DFT results

compound & symmetry & functional & net magnetic moment [μB per atom] \\
\hline
ScRhP & P-62m & r²SCAN & 0.0 \\